Calculated properties

interstitial H near the interface of orthorhombic Hf0.5Zr0.5O2(100) on amorphous SiO2, 1.4 Å into the amorphous SiO2 from interface 2, bonded to 1 O at charge +1, bonded to 1 Hf + 1 Zr at charge -1
functional: DFT-r2SCAN
remark: one site in one model; shallow levels aren't counted; its depth differs with its charge
stable charge state (E$_F$ at VBM of orthorhombic Hf$_{0.5}$Zr$_{0.5}$O$_2$): 1 e
thermodynamically stable charge state at E$_F$ = E$_{CBM}$ of orthorhombic Hf$_{0.5}$Zr$_{0.5}$O$_2$: -1 e